Calculated properties

[revTPSS] rhombohedral octalithium plumbate (Li8PbO6) in R-3, No. 148: calculated band gap = 2.69 eV
[PBEsol] hexagonal tantalum diboride, +2.25% shear strain between [11-20] and [1-100]: calculated band gap = 0.00 eV [experiment: unstrained TaB2 (P6/mmm): band gap = 0 eV (metallic, no gap)]
[HSE06@PBE] trigonal Al4GaInN6 in P3m1, No. 156: calculated band gap = 2.61 eV
[PBE] Mn2AuIn in P4/mmm, -2% biaxial strain in the (110) plane: calculated band gap = 0.00 eV